Simulation summary

Calculations on the reaction Ru(EtCp)2(g) + 5/2 CH3OH(g) → Ru(s) + 7 C2H4(g) + 5/2 CO(g) with ωB97M(2) with measured sublimation enthalpies (remark: the same calculation in ωB97M-V missed its lab check) yield a ΔrH(298 K) of 5.72 eV.